Fe5Ag3PtNi (Pmm2) by GAM (remark: doubtful: it includes the strain energy of another functional's geometry) -> formation energy 0.28 eV per atom
Cu4Au2Pt3 (C2/m) by PET-OMat-S (machine-learned potential) -> formation energy -0.09 eV per atom